First-principles data

r2SCAN+SOC predicts that InLaPt (space group P-62m, #189) has a density of states N(E) averaged over approximately EF ± 0.2 eV of 0.675 states/eV per atom.

DFT-PBE gives ReS6Se2W3 (space group P3m1, #156) (remark: doubtful: the average over energy may be far from the value at the Fermi level itself, and can even change the other way) a density of states N(E) averaged over approximately EF ± 0.4 eV of 0.248 states/eV per atom.

DFT (LDA) predicts that antimony on the sulfur site (site 1 of 4) in S8TaW3 (space group P-6m2, #187) (Sb doping level: 12.5%) has a density of states N(E) averaged over approximately EF ± 0.4 eV of 0.298 states/eV per atom.

DFT-PBE predicts that AlIn3Mg2S8 (space group R-3m, #166) has an incompressibility of 67 GPa.

DFT-PBE predicts that BaSr (space group Pm-3m) has a lattice constant a of 4.903 Å.

DFT-PBE predicts that a neutral titanium self-interstitial in AsTi (space group P6_3/mmc, #194) (calculated in a cell of 32 atoms) has a density of states N(E) averaged over approximately EF ± 0.4 eV of 0.617 states/eV per atom.

PBE+D3(BJ) gives MoReS8W2 (space group Pmm2, #25) a density of states N(E) averaged over approximately EF ± 0.4 eV of 0.232 states/eV per atom.

DFT-PBE predicts that a neutral vacancy on the rubidium sublattice in BiRbTl2 (space group I4/mmm, #139) (-0.8% biaxial (001) strain, 32-atom supercell, elemental reference states) has a ΔEf of 0.6 eV.